Simulation summary

Within r²SCAN, AlGa$_3$Ir$_4$ (No. 123) is found to have a D$_{calc}$ of 15.18 g/cm3, an E$_{hull}$ (compound itself excluded from the hull) of 11 meV per atom, an E$_{coh}$ of 5.65 eV atom⁻¹ and a DOS at the Fermi level of 0.25 per eV per atom.